With r2SCAN (VASP), we obtain for hafnium replacing silicon at the intrinsic stacking fault on the (111) plane in cubic Si in No. 227 (in the q = 0 charge state) (remark: not checked against measurements; a lower structure may be missing) a ΔE_seg (site adjacent to the fault plane, nearest position, negative = segregation favored) of -0.401 eV, a ΔE_seg (most favorable site near the fault, negative = segregation favored) of -0.423 eV and a Δγ per 1% of sites (dilute random solution estimate) of -18.7 mJ/m². With r2SCAN, we obtain for Sc on Zn's site at the inversion domain boundary of the type IDB* on (10-10) in ZnO in P63mc (charge +1) (remark: not checked against measurements) a ΔE_seg (site adjacent to the fault plane, nearest position, negative = segregation favored) of 0.004 eV and a ΔE_seg (most favorable site near the fault, negative = segregation favored) of -0.064 eV.